DFT results

compound	symmetry	case	method	result
D019 Fe3Sn	-	-	r²SCAN	modulus of rigidity 51 GPa; Young's modulus E 134 GPa
Sm4(HO2)(SeO4)4(OH)3	P1	-	r2SCAN+rVV10	D_calc 4.76 g/cm^3; signed distance to the hull of all other phases (positive above) 34 meV per atom
Cs3Bi5O9	P31m	(21-31) surface plane	r2SCAN+rVV10	surface formation energy 0.33 J/m2
MgZrNi4	F-43m	carbon at an interstitial site	r²SCAN	C binding energy (one added atom) -1.87 eV; effective volume of one added carbon atom 11.4 Å3; difference in total cell magnetic moment (with minus without one interstitial C atom) 0.00 μB
W3Mo2O15	Pnma	-	r2SCAN+U+rVV10	D_calc 6.28 g/cm^3; signed distance to the hull of all other phases (positive above) 5 meV per atom
PaZrC2	R-3m	-	r²SCAN	atomic volume 14.9 Å³/atom
Sc6Ti10C15	Im-3m	-	r²SCAN	heat of formation -0.76 eV/atom
MgNi2Ga	Fm-3m	compare: mixture	GGA-PBEsol	GGA-PBEsol atomic volume 12.45 Å³/atom; formation energy calculated with the PBEsol functional -0.333 eV/atom
ThGa3	P6_3/mmc	(0001) surface plane	r²SCAN	surface formation energy 1.11 J/m2
Cs3Na2CuAs2	P6_3/mmc	(0001) surface plane	r2SCAN+rVV10	surface formation energy 0.17 J/m2
ScOI	Pmmn	-	HSE	atomic volume 25.1 Å³/atom
Ag6BiO8(CO3)	R3m	-	r2SCAN+rVV10	atomic volume 12.9 Å³/atom